Computed values

Task: estimate the ωB97M-V/C-PCM//B3LYP-D4 result for the aqueous cleavage of the Si-Ge bond of Si(GeH3)(OH)F-GeH3 (a cluster model of SiGe) by OH⁻ (3 further explicit waters, etchant at 1 mol/L, associative path) (remark: this method missed its lab check).
Answer: ΔG of the product complex vs. separated reactants (25 °C) -125.9 kJ/mol